Calculations on 197Au Mössbauer spectroscopy of Zr8Ni3Au (C222) with r2SCAN yield an electric quadrupole splitting at the gold nucleus of 0.67 mm/s, a main component Vzz of the EFG tensor at Au of 6.21 ×10²¹ V/m² and an EFG asymmetry parameter η at the Au site of 0.29.
Calculations on V2Rh3Pt3 (P-6m2) with r2SCAN yield a main component Vzz of the EFG tensor at Pt of 4.22 ×10²¹ V/m² and an EFG asymmetry parameter η at the Pt site of 0.74.
With HSE06, we obtain for Ti4GeSe8 (R-3m) a calculated VBM–CBM gap of 0.23 eV.
Calculations on tin telluride (Cmcm) with r2SCAN+rVV10 yield a main component Vzz of the EFG tensor at Te of -1.01 ×10²¹ V/m² and an EFG asymmetry parameter η at the Te site of 0.25.
Calculations on interstitial O in Ba2OTe (P4/nmm) (in the growth that favours it most) with r2SCAN+rVV10 with HSE06 band edges (remark: further charges may be stable) yield a ΔEf(q = 0) with the Fermi energy at the VBM of 1.41 eV, a ΔEf(q = -1) with the Fermi energy at the VBM of 3.51 eV and a ΔEf(q = -2) with the Fermi energy at the VBM of 4.57 eV.
Calculations on the point defect Va_Te in Cu6NbVTe8 (P-42m) (site 4n at 0.25 0.25 0.37) with r2SCAN+rVV10 with HSE06 band edges (remark: further charges may be stable) yield a no. of unpaired electrons for defect charge 0 of 2.
Calculations on 193Ir Mössbauer spectroscopy of CoIrZnAl (F-43m) with r2SCAN yield an Ir isomer shift relative to Ir metal of 0.14 mm/s, an electric quadrupole splitting at the iridium nucleus of -0.01 mm/s, a main component Vzz of the EFG tensor at Ir of -0.047 ×10²¹ V/m² and an EFG asymmetry parameter η at the Ir site of 0.00.
Calculations on LaNiAuSi2 (I-4m2) with r2SCAN yield an EFG asymmetry parameter η at the Si site of 0.95.
Calculations on 193Ir Mössbauer spectroscopy of Ir2VAl (P4/mmm) with r2SCAN yield an electric quadrupole splitting at the iridium nucleus of 2.45 mm/s, a main component Vzz of the EFG tensor at Ir of 15.9 ×10²¹ V/m² and an EFG asymmetry parameter η at the Ir site of 0.01.
With r2SCAN, we obtain for Ti3Nb2In2 (C2/m) a Curie–Weiss temperature of 14 K, a Dsw of 1280 meV Å² and a micromagnetic exchange stiffness of 2.2 pJ/m.
Calculations on electron carriers in AgCuZrTe3 (C2/m) with r2SCAN+SOC (remark: The undoped crystal's own electrons and holes change the coefficient by 10 μV/K or more up to 10¹⁸ per cm³ at 300 K, up to 10¹⁹ at 600 K and up to 10²⁰ at 900 K, and the second set's often at heavier doping and lower temperature too. Those values, of which some even have their sign reversed, hang on the gap, and on giving electrons and holes the same relaxation time. r2SCAN usually makes a gap too narrow. HSE06 gives these bands a gap of 0.54 eV) yield a Seebeck coefficient (1e+18 cm⁻³ doping, 600 K) of 8 μV/K.
Calculations on Sc5Hf5Sn6 (Amm2) with r2SCAN yield a ΔE (lowest non-altermagnetic order minus lowest altermagnetic order) of 0.6 meV per magnetic atom.